With r2SCAN+rVV10//rev-vdW-DF2, we obtain for the reaction Ru(CH2CHCHCH2)(PhEt)* → Ru(CH2CHCHCH)(PhEt)* + H* on Ru(10-15) precovered with 11.8 H per nm² (1.69 nm² cell, PhEt: ethylbenzene) (remark: the same calculation in rev-vdW-DF2 missed its lab check on clean surfaces' barriers; the barrier may be too low, as DFT didn't follow the whole path; it binds differently on the clean surface) a ΔEa,app (covered − clean), with gas-phase reference states of 1.49 eV.
With RPBE//rev-vdW-DF2, we obtain for the reaction Mo((CH3)3CN)2(N(CH3)2)2* → Mo((CH3)3CN)2(CH3NCH2)(N(CH3)2)* + H* on Mo(110) precovered with 5.7 CH3 per nm² (1.75 nm² cell) (remark: getting through the layer probably has a higher barrier; it binds differently on the clean surface) a ΔEa,app (covered − clean), with gas-phase reference states of 5.39 eV.
Calculations on the Rh(acac)(CO)2* → Rh(CO)2* + acac* step on rhodium (111) precovered with 15.9 Zn per nm² (1.57 nm² cell, acac: acetylacetonate) with RPBE//rev-vdW-DF2 (remark: the saddle is mainly another motion than the bond's breaking; it binds differently on the clean surface) yield a ΔEa,app (covered − clean), with gas-phase reference states of 0.83 eV.